r²SCAN+rVV10 with HSE06 band edges predicts that Zr_Y in LiCaYBr₆ (#163) (optimal growth conditions for forming the defect) has a formation energy with the Fermi level at midgap of 0.16 eV.

hybrid DFT (HSE06) predicts that Si_Ga-Nᵢ in α-GaN has a binding energy (E_F at the VBM, positive means attraction) of -0.83 eV, a binding energy (E_F at midgap, positive means attraction) of 0.10 eV, a binding energy (E_F at the CBM, positive means attraction) of 1.29 eV and a binding energy (neutral pair from neutral constituents, positive means attraction) of 1.89 eV.

r²SCAN+rVV10 with HSE06 band edges gives I_Te in Ba₂Ge₂Te₅ (#33) (position 4a, x/a = 0.08, y/b = 0.7, z/c = 0.55) an unpaired-spin count for q = +1 of 0.00, an unpaired-spin count for q = 0 of 1 and an unpaired-spin count for q = -1 of 0.00.

r²SCAN+rVV10 predicts that SbSiSe₃(10-17) (#148) (Se termination above Se (out of SiSe), Si (out of SiSe), SbSe and Se, from the bulk band edges) has a valence band maximum below the vacuum level of 5.09 eV.

hybrid DFT (HSE06) gives Mo hopping between interstitial positions in GaAs (zinc-blende, charge state 0) (remark: If the spin changes on the way, to 4 unpaired electrons, the barrier in r2SCAN could be as low as 1.26 eV; If the spin changes on the way, to 4 unpaired electrons, the barrier in HSE06 could be as low as 1.27 eV; If the spin changes on the way, to 2 unpaired electrons, the barrier in r2SCAN in the smaller cell could be as low as 1.69 eV) a migration energy barrier for 3D percolation of 2.16 eV.

hybrid DFT (HSE06) gives Sc_Hf-Y_Hf in monoclinic HfO₂ (#14) a binding energy (Sc_Hf⁰ + Y_Hf⁰ -> (Sc_Hf–Y_Hf)⁰, positive means attraction) of 1.13 eV and a binding energy (Sc_Hf⁻ + Y_Hf⁻ -> (Sc_Hf–Y_Hf)²⁻, positive means attraction) of -0.17 eV.

r²SCAN+rVV10 predicts that a random alloy of Pb0.255Ba0.745S (Fm-3m) has an energy of mixing of 9.9 meV/atom, an alloy interaction parameter of 0.105 eV per shared site, a mass density of 5.00 g/cm³ and a relative volume deviation from Vegard's law of 0.5 %.

r²SCAN with HSE06 band edges gives F on O's site in α-PbO2 (Pbcn) (in equilibrium with the phases into which the crystal would decompose) (remark: further charges may be stable; Its formation energy is below zero at every Fermi level, so either the crystal takes up this defect in bulk, or a competing phase that would limit it isn't listed) a charge-state +1 formation energy (E_F at the VB maximum) of -1.54 eV.

r²SCAN with HSE06 band edges gives interstitial Ac in AcSF (P4/nmm) (remark: further charges may be stable) an E(3+/2+) - E_VBM of 2.59 eV and an E_CBM - E(3+/2+) of 0.33 eV.

r²SCAN+rVV10 predicts that Bi₃TeS₂(0001) (#164) (S termination above Bi) has a S surface-atom displacement along the outward normal, referenced to the slab center of 0.00 angstrom.

hybrid DFT (HSE06) predicts that Mg on Ga's site in InGa7As8 (F-43m) (site 4b at 0.5 0.5 0.5) has an E(0/-) - E_VBM of 0.03 eV and an E_CBM - E(0/-) of 1.02 eV.

DFT (r2SCAN) gives BaB₆(100) (#221) (half a plane of Ba termination above B) an isotropic surface stress f (tensile positive) of 0.5 N/m.

r²SCAN+rVV10 with HSE06 band edges predicts that I_Te in BiGeTe₃ (#162) has an E(+/-) - E_VBM of 0.54 eV and an E_CBM - E(+/-) of 0.21 eV.

DFT (r2SCAN) gives NbPSe(011) (#71) (Se termination above P) a Se surface-atom displacement along the outward normal, referenced to the slab center of 0.19 angstrom.

r²SCAN with HSE06 band edges gives Cr_Ge in diamond-cubic Ge (optimal growth conditions for forming the defect) (remark: further charges may be stable) a formation energy with the Fermi level at midgap of 1.77 eV.

DFT (r2SCAN) predicts that the (111) surface of CrMnIr2 (P4/mmm) (ending in CrMnIr2 over CrMnIr2) has an electron work function of 4.82 eV.